## C2HN3 (P6_3/mcm)
r²SCAN+rVV10 results
density: 1.64 g/cm³
energy above competing phases: 90 meV/atom
cohesive energy: 5.38 eV/atom

## FeCoB2 (Pmc2_1)
r2SCAN results
density: 7.27 g/cm³
energy above competing phases: 41 meV/atom
states at Fermi level: 0.32 per eV per atom

## YScTi (P6_3/mmc)
r2SCAN results
density: 4.00 g/cm³
energy above competing phases: 179 meV/atom
cohesive energy: 4.10 eV/atom
states at Fermi level: 0.94 per eV per atom

## Cs6BeBi2Te (R-3m)
r²SCAN+rVV10 results
density: 4.21 g/cm³
energy above competing phases: 39 meV/atom
cohesive energy: 2.28 eV/atom

## Sc10Ti4N15 (C2/m)
r2SCAN results
density: 4.40 g/cm³
energy above competing phases: 31 meV/atom
cohesive energy: 6.53 eV/atom
states at Fermi level: 0.10 per eV per atom

## Fe2CoNi8 (C2/m)
r2SCAN results
density: 9.00 g/cm³
energy above competing phases: 33 meV/atom
cohesive energy: 4.71 eV/atom
states at Fermi level: 0.80 per eV per atom

## InS (P-3m1)
r²SCAN+rVV10 results
density: 4.63 g/cm³
energy above competing phases: 20 meV/atom
cohesive energy: 3.55 eV/atom
measured: InS (Pnnm): density = 5.18 g/cm³

## BiGeO4 (P2/c)
r²SCAN+rVV10 results
density: 8.14 g/cm³
energy above competing phases: 106 meV/atom
cohesive energy: 4.41 eV/atom
states at Fermi level: 0.22 per eV per atom

## Y2Au6In (I4/mmm)
r2SCAN results
density: 13.31 g/cm³
energy above competing phases: 65 meV/atom
cohesive energy: 4.10 eV/atom
states at Fermi level: 0.34 per eV per atom

## BaCu2O4 (C2/m)
r²SCAN+U results
density: 4.97 g/cm³
energy above competing phases: 41 meV/atom

## Cu3BSe4 (I-42m)
r2SCAN results
density: 5.79 g/cm³
energy above competing phases: -12 meV/atom
cohesive energy: 3.72 eV/atom
states at Fermi level: 0.58 per eV per atom

## Ta3AlC2 (R3m)
r2SCAN results
density: 12.43 g/cm³
energy above competing phases: 9 meV/atom
cohesive energy: 7.76 eV/atom
states at Fermi level: 0.06 per eV per atom
measured: Ta3AlC2 (P63/mmc): density = 12.2 g/cm³ (theoretical density from lattice parameters)